DFT results

amorphous HfO2 with 6.7 OH per nm², surface Hf atom (bonded to 6 O, and to F of the adsorbate; 1.4 Å below the adsorbate-free surface's top heavy atom) beside intact adsorbed hexafluoroacetylacetone (enol), coverage 0.84 per nm² / PBEsol ΔSCF on r2SCAN+rVV10 geometries (remark: its lab check passed, but had no case like this; one small patch, and a learned potential made the glass; its calibration, in a metal, may not carry over; at best metastable, as a reacted form is lower; a bond of the surface opens; less sure for a transition metal in a compound) / Hf 4f7/2 BE (vs. E<sub>vac</sub> of the adsorbate-free surface, one-point calibration to experiment): 21.04 eV